Simulation summary

B + Ar system (two neutral atoms in free space), most stable electronic state found, plus sign indicates excess positive charge on the Ar side | scalar-relativistic r²SCAN | dipole moment at a separation of 0.07 Å: 2.77 D | dipole moment at a separation of 0.1 Å: 2.78 D | dipole moment at a separation of 0.125 Å: 2.76 D | dipole moment at a separation of 0.15 Å: 2.69 D | dipole moment at a separation of 0.2 Å: 2.55 D | dipole moment at a separation of 0.25 Å: 2.40 D